[HSE] YCu3P2 (P-3m1), (11-20) surface, 7.9 Å film: ionization energy = 3.83 eV
[DFT-LDA] Sb2Se3 (diantimony triselenide), S_{Se} defect (site 1 of 2) in a sheet, substitution level 1/18 (remark: doubtful: the result may have an error that comes from the set-up or the analysis): ionization energy = 5.07 eV
[HISS] PdSeO3 (palladium(II) selenite), neutral V_{Se} defect in a sheet, 40 atoms/cell (remark: doubtful): ionization energy = 7.21 eV
[r2SCAN-L] InPS2Se2 (C2), (100) surface, 14.7 Å film: ionization energy = 6.02 eV